1. defect complex of an oxygen vacancy and an added nitrogen atom near the a-HfO2/a-SiO2 heterointerface, at a depth of 5.5 Å in amorphous HfO2 from interface 1: DFT-r2SCAN (remark: one site in one model; a metastable level in HSE06; includes a wider rearrangement of the stack; the same calculation in HSE06 missed its lab check) (+2/+1) charge transition level above the a-HfO2 VBM 1.48 eV